rev-vdW-DF2 predicts that AlI on the (111) surface of copper has a d_min(Al–Cu), adsorbate Al to surface Cu of 2.41 angstrom and an aluminum–iodine bond length in the adsorbate of 2.48 angstrom. DFT (PBEsol) predicts that perovskite SrZrO3 ((110) film at -2% biaxial strain, space group Pnma, pseudocubic axes a ≤ b, single domain at 0 K and fixed strain) (remark: not checked against measurements) has a large-signal out-of-plane permittivity over ±1 MV/cm of 36.0, an induced out-of-plane polarisation at a field of 1 MV/cm of 3.10 μC/cm² and a stored energy density at an out-of-plane field of 1 MV/cm of 1.55 J/cm³. DD-PBE0 on HSE06 geometries predicts that a hafnium–oxygen divacancy (V_Hf–V_O) in ordered Hf₀.₅Zr₀.₅O₂ in #7 (polar orthorhombic phase, Hf and Zr in alternate (001) planes, charge -3, spin 1/2, on the O site with 2 Hf and 1 Zr at a mean 2.11 Å, about C1 symmetry, nucleus: Zr with 6 O at 2.02 to 2.28 Å, with the most spin) has a spin-up minus spin-down electron count in the atom's Voronoi cell of 0.391 electrons. r2SCAN+rVV10 predicts that a surface O atom (bonded to H and 2 Zn; accepting an H bond from O; 0.2 Å above the adsorbate-free surface's top heavy atom) beside the adsorbed product of the step O-InMe2* + H2O → O-InMe(OH)* + CH4 (earlier: InMe3 binds at O-H and loses Me as CH4) on hydroxylated (0001) surface of wurtzite ZnO with 5.6 bridging OH groups per nm² (0.92 nm⁻² coverage) (remark: the slab has an unscreened polarization field; the product may have lower forms) has an O–H bond length of 0.96 angstrom, a shortest O–Zn bond length of 2.06 angstrom, a maximum O–Zn bond length of 2.08 angstrom and a length of the hydrogen bond accepted from oxygen, measured between H and the acceptor of 2.19 angstrom. DFT (PBEsol) gives AlRu in #221 (isotropic in-plane tensile strain, (111) orientation, out-of-plane lattice spacing optimized) (remark: past the first instability in r2SCAN) a mean in-plane true stress σ∥ (biaxial ε = 22%) of 36.4 GPa and a mean in-plane true stress σ∥ (biaxial ε = 24%) of 35.7 GPa. HSE06-D3//r2SCAN+rVV10 gives hexafluoroacetylacetone (enol) adsorbed on Si(100)-(2×1), with one H on each dimer atom (non-dissociative adsorption, θ = 0.85 nm⁻²) (remark: not checked against measurements; at best metastable, as a reacted form is lower in r2SCAN+rVV10) a ΔE_ads (negative means binding) of -0.37 eV. r2SCAN + T-matrix and Boltzmann transport predicts that substitutional Mo on the Ga site (Mo_Ga) in zincblende GaP in #216 (defect charge +1, spin moment 2 μB, concentration 1·10²⁰ cm⁻³, neglecting scattering by free electrons and holes) (remark: this method missed its lab check on dopants that give free carriers; the defect's scattering is probably a little low; leaves out scattering by the defect's spin or reorientation) has a κL reduction at 300 K of 38 % and an additional thermal resistivity at 300 K of 5.8 m K/kW. r2SCAN+rVV10 gives TiCl₄ on Si₀.₅Ge₀.₅(100)-(2×1):H, one H on every dimer atom (non-dissociative adsorption, θ = 0.82 nm⁻²) (remark: not checked against measurements; one random arrangement of the alloy) a ΔE_ads (negative means binding) of -0.40 eV. rev-vdW-DF2 gives the band of the Al-F stretch of F bonded to Al (mixed with the motion of the slab's own bonds; 7 modes per cell) on fluorinated α-Al2O3(0001), with 5.1 terminal F and 5.1 bridging F per nm² (1.4 nm² supercell) an avg. bond length (stretching bonds) of 1.643 angstrom. r2SCAN-D4//PBE0-D3(BJ) predicts that the gas-phase reaction ZnH(SiMe3) → Zn + SiHMe3 (remark: not checked against measurements) has a reaction enthalpy at 298 K of -4.0 kJ/mol. r2SCAN+rVV10 predicts that the reaction Si-O + H2 → Si-H + H-O of one molecule with one Si-O bond in amorphous phase of Si₂N₂O (for one representative 1.65 Å Si–O bond, attacked Si coordinated by 1 O and 3 N, leaving O by 2 Si, Si–O–Si angle 115°) (remark: a learned potential made the glass) has a ZPE(pre-reaction complex) − ZPE(free molecule) − ZPE(empty glass) of 0.16 eV and a zero-point vibrational energy (ZPVE) correction to the saddle-point energy relative to the free molecule and the gas-free glass of 0.16 eV. PBEsol ΔSCF on HSE06 geometries gives an O atom (bonded to 2 Si at 1.60 to 1.64 Å with an angle of 149°; 3.0 Å from the defect's centre; 4.2 Å into the amorphous SiO2 from the interface) at interstitial H (charge -1; 4.5 Å into the amorphous SiO2 from the interface) in a stack of Si(001)–SiO₂ interface model 3 (remark: atoms' shifts narrowly missed their lab check; one small model of the interface) an O 1s chemical shift from the average binding energy in the bulk-like region of the amorphous SiO₂ in the absence of the defect of -1.07 eV, an O 1s ΔBE (initial-state part, ref. mean BE inside a-SiO₂ without the defect) of -0.86 eV and a core-hole screening part of the oxygen 1s XPS peak shift from the mean position inside the defect-free amorphous SiO₂ layer of -0.21 eV. RPBE predicts that a single Pd atom adsorbed on the bare Ta-terminated θ-TaN(0001) surface (remark: the same calculation in r2SCAN+rVV10 missed its lab check on barriers) has a lowest hopping diffusion barrier of 0.346 eV. r2SCAN + T-matrix and Boltzmann transport gives substitutional La on the C site (La_C) in 3C-SiC (1×10²⁰ cm⁻³ defects in the +3 charge state, La displaced from the lattice site on relaxation, without phonon–carrier scattering) (remark: this method missed its lab check on dopants that give free carriers; the defect's scattering is probably a little low; may not be converged in the phonon mesh) a κL reduction at 300 K of 74 % and an additional thermal resistivity at 300 K of 5.6 m K/kW. rev-vdW-DF2//r2SCAN+rVV10 predicts that the reaction N-H* + Ru(cymene)(chd) → N-Ru(cymene)(chd·H)* (Ru(cymene)(chd) = (1,3-cyclohexadiene)(p-cymene)ruthenium) at a full inhibitor layer of acetylacetone (enol) (bound by Hacac + NH2* → C5H7O2* + NH3; 3.4 per nm²), less one molecule per cell, on amorphous Si₃N₄ film surface with NH₂ and NH site densities of 4.3 and 4.3 nm⁻², respectively (1.16 nm² surface unit cell) (remark: not checked against measurements; a higher saddle may lie on the way; a spectator ligand has slipped on or left its metal; from a constrained structure, not a true saddle; its edge-sharing tetrahedra may be unusually reactive; one patch of a glass that a learned potential made; the slab has a lower form) has an ETS relative to the separated reactants of 4.13 eV and a ΔETS, inhibited minus uninhibited surface, each at its best site of 3.44 eV. PBEsol ΔSCF on r2SCAN+rVV10 geometries gives an N atom (bonded to 2 C and Si, and to Hf of the surface) of intact adsorbed SiH(NMe2)3 on hydroxylated monoclinic HfO2(-111), with 2.3 terminal OH and 2.3 bridging OH per nm² (coverage 0.76 per nm²) (remark: not checked against measurements) a N 1s CLS (ref.: N bonded to 2 C and Si in SiH(NMe2)3 gas) of 0.25 eV.